Computed values

amorphous SiO$_{2}$ with 4.1 OH/nm², band of the C-H stretch of CH bonded to two C (5 modes per cell) at the reacting site after the step O-H* + SiPh(OMe)3 → O-SiPh(OMe)2* + MeOH, computational cell 1.5 nm² in area by r²SCAN+rVV10 (remark: not checked against measurements; one small patch, and a learned potential made the glass; the product may have lower forms) => IR intensity per cell with the field normal to the surface 2.2 km/mol
Si(001)-(2×1) slab with the remaining surface sites passivated by hydrogen, band of the antisymmetric stretch of H bonded to B and Si (mixed with the symmetric stretch of H bonded to B and Si; one mode per cell) at the reacting site after the step B2H6(g) → BH3* + BH3(g) (at the two atoms of one dimer (bare Si and bare Ge)), computational cell 2.4 nm² in area by rev-vdW-DF2 (remark: not checked against measurements; the product may have lower forms) => IR intensity per cell with the field normal to the surface 5.2 km/mol